Calculated properties

Within DFT-PBEsol, Pb3Ge5 (Pmm2) is found to have a volume of 29 A^3/atom.